Calculated properties

crystal, space group, system, theory, result, experimental value
V3O6H, Cm, -, HSE06, net magnetization 0.4 Bohr magnetons per atom, -
NiCuNaF6, Pc, transition: Curie, "PBE+U linear response, Monte Carlo", Curie temperature from linear-response exchange parameters 491 K, -
AuAgI2, I-42d, -, HSE06, theoretical minimum vertical gap between the valence and conduction bands 1.52 eV, -
Re2Eu, Fd-3m, -, r2SCAN, formation energy per atom 0.2 eV/atom, -
elpasolite AlNaRb2F6, -, -, Slack's formula on r²SCAN's elastic constants, Slack-model lattice thermal conductivity κ_L at 300 K 4.4 W/m-K, -
YAlH6, R-3m, -, r2SCAN, mass per unit volume 3.00 g/cm^3; ΔE vs. competing phases 36 meV/atom; E_coh 3.07 eV/atom, -
Li3AuO3, P42/mnm, -, r²SCAN+rVV10, mass per unit volume 6.05 g/cm^3; ΔE vs. competing phases -21 meV/atom; E_coh 3.98 eV/atom, "density = 5.93 g/cm³ (powder, from unit cell)"
Ti2NiAl3, P63/mmc, -, PBE, theoretical VBM–CBM gap 0.0 eV, -